First-principles data

r²SCAN gives a Cu-on-Ti substitution in A15 Ti3Ir (1 in 24) a substitutional energy of 0.5 eV.
HSE predicts that the (100) surface of Mg2HgZn2Se5 (space group I-4m2) (8.3 Å film) has an electron affinity (EA) of 3.8 eV.
optB88-vdW gives a neutral O vacancy defect (site 2 of 6) in In2CrMnO6 (space group P1, no. 1) (30-atom cell) a theoretical HOMO-LUMO energy gap ΔEHL of 0.113 eV.
r²SCAN predicts that Al2PAs (space group P-6m2) has a density of electronic states g(E) within roughly 0.4 eV on either side of the Fermi level of 0.194 states/eV per atom.
rVV10 predicts that a neutral Ta vacancy (next to 6 Se) in TaWSe2Te2 (space group P3m1) (36-atom cell) (remark: doubtful: the cells may differ in a second way, such as a distortion that only some of them made, so their differences needn't come from the stated change) has a density of electronic states g(E) within roughly 0.4 eV on either side of the Fermi level of 0.433 states/eV per atom.
GGA-PBEsol predicts that the (101) surface of BaMn2Ge2 (space group I4/mmm) (7.7 Å film) has a mean nearest-neighbor separation of 2.559 Å, a geometric slab thickness excluding atomic radii of 5.751 Å and a minimum nearest-neighbour distance of 2.320 Å.
r²SCAN predicts that Mg6Sc6ZrTi2 (space group Fmmm, no. 69) has a formation energy from the elements of 0.0 eV/atom.
GGA-PBEsol predicts that LaAuSi (space group P63/mmc) has a density of electronic states g(E) within roughly 0.4 eV on either side of the Fermi level of 0.589 states/eV per atom, an isotropic shear modulus μ (Hill approximation) of 42.89 GPa, an E_VRH of 112.1 GPa, an elastic tensor component C11 of 183.6 GPa, an elastic tensor component C12 of 75.92 GPa and an elastic tensor component C13 of 72.28 GPa.
r²SCAN gives a Ga-on-Pb substitution in UPbO4 (space group Pbcm, no. 57) (1 in 4) a total spin magnetic moment of the cell of 1 Bohr magnetons and a maximum spin magnetic moment on a single atom of 0.425 Bohr magnetons.
r²SCAN predicts that the Nb3Rh7(100) surface (space group C2/m, no. 12) (13.7 Å film) has a specific surface energy of 2.5 J/m2.
PBEsol+D3(BJ) predicts that the Sr2AuIn3(010) surface (space group Cm, no. 8) (9.7 Å film) (remark: doubtful: it includes the strain energy of another functional's geometry) has a specific surface energy of 1.1 J/m2.
r²SCAN predicts that the TiFeCoGa(110) surface (space group F-43m, no. 216) (6.1 Å film) (remark: doubtful) has a mean nearest-neighbor separation of 2.447 Å, a geometric slab thickness excluding atomic radii of 4.378 Å and a minimum nearest-neighbour distance of 2.434 Å.
GGA-PBEsol gives neutral antisite Al on the Zn sublattice in Cu3ZnAl2 (space group Imma, no. 74) (24-atom cell) a density of electronic states g(E) within roughly 0.4 eV on either side of the Fermi level of 0.211 states/eV per atom.
r2SCAN+D3(BJ) predicts that a 2D sheet of Mo2ReSe6 (space group Cm, no. 8) (1 layer) has a mean nearest-neighbor separation of 2.501 Å, a vertical distance between the top and bottom atoms of 3.353 Å, a lattice constant a of 3.296 Å and a b-axis lattice constant of 17.40 Å.
optB88-vdW gives a neutral Rh vacancy defect in Rh2NiGa3 (space group P4/mmm, no. 123) (24-atom cell, from the pure elements) (remark: doubtful: it includes the strain energy of another functional's geometry) a defect formation enthalpy ΔHf of 1.0 eV.
DFT-LDA gives a Cu-on-Ni substitution in Heusler VNi2Al (1 in 16) (remark: doubtful: it includes the strain energy of another functional's geometry) a substitutional energy of 0.6 eV.
r2SCAN+SOC predicts that La6In2NF (space group Fm-3m, no. 225) has a density of electronic states g(E) within roughly 0.4 eV on either side of the Fermi level of 0.692 states/eV per atom.
GGA-PBEsol gives the Ge3Si2C(11-20) surface (space group P3m1, no. 156) (7.3 Å film) a density of electronic states g(E) within roughly 0.2 eV on either side of the Fermi level of 0.256 states/eV per atom.
GGA-PBEsol gives La substituting for Sr in SrCaBi6 (space group P4/mmm) (1 in 4) (remark: doubtful) a substitutional energy of -0.4 eV.
GGA-PBEsol gives a neutral Ga vacancy defect in Mg3Ni2Ga (space group Fd-3m, no. 227) (24-atom cell) a density of electronic states g(E) within roughly 0.4 eV on either side of the Fermi level of 0.541 states/eV per atom.
WC gives the CsPdCl3(110) surface (space group Ibam, no. 72) (8.3 Å film) a VBM depth below vacuum of 5.4 eV.
GGA-PBEsol gives the neutral Ar interstitial in La2TaNbO8 (space group C2, no. 5) (24-atom cell, from the pure elements) a defect formation enthalpy ΔHf of 4.3 eV.
rSCAN gives Sr8N4O (space group F-43m, no. 216) an orientationally averaged effective hole mass (harmonic average) of 0.686 m0.
SCAN+rVV10 gives As substituting for Se (site 4 of 8) in Cu4Ga3AlSe8 (space group P1) (1 in 16) (remark: doubtful: it includes the strain energy of another functional's geometry) a substitutional energy of 1.2 eV.
HSE gives EuHBr (space group P4/nmm, no. 129) a maximum spin magnetic moment on a single atom of 6.716 Bohr magnetons.
PBEsol+DMFT gives a film with its surfaces parallel to the (001) planes of VP4 (about 8 Å thick) a largest long-lived d-shell local moment in the paramagnetic state of 0.944 Bohr magnetons, an instantaneous d-shell moment (maximum over sites) of 2.069 Bohr magnetons and a quasiparticle mass renormalization of 1.859.
mBEEF gives the MgTiZn2(110) surface (space group Fm-3m, no. 225) (8.9 Å film) (remark: doubtful: it includes the strain energy of another functional's geometry) a specific surface energy of 1.3 J/m2.
r²SCAN predicts that a Hf-on-Bi substitution in Bi2O2Te (space group I4/mmm, no. 139) (1 in 10) has a lattice constant a of 3.976 Å, a lattice parameter c of 12.70 Å, a ⟨d⟩ from the doped site to its 4 NNs of 2.074 Å and a volumetric strain based on volume per atom of -1.333 %.
r2SCAN50 gives In7AlAs3Sb5 (space group P3m1, no. 156) a theoretical widest band gap in the vicinity of the Fermi level of 1.641 eV and a theoretical HOMO-LUMO energy gap ΔEHL of 1.641 eV.
GGA-PBEsol predicts that the Cu2HgSiSeTe3(010) surface (space group Cm, no. 8) (4.3 Å film) (remark: doubtful: the cells may differ in a second way, such as a distortion that only some of them made, so their differences needn't come from the stated change) has a VBM depth below vacuum of 5.2 eV.
r²SCAN gives a Te-on-I substitution in γ-Ag3SI (1 in 9) a theoretical widest band gap in the vicinity of the Fermi level of 0.759 eV and a theoretical HOMO-LUMO energy gap ΔEHL of 0.000 eV. As measured, undoped Ag3SI (β, Pm-3m) has an optical gap of 1.11 eV (298 K, annealed, photoacoustic spectroscopy).
DFT-LDA gives ordered Zr0.5Ti0.5Ag4 (space group C2/m, no. 12) a formation energy from the elements of 0.0 eV/atom.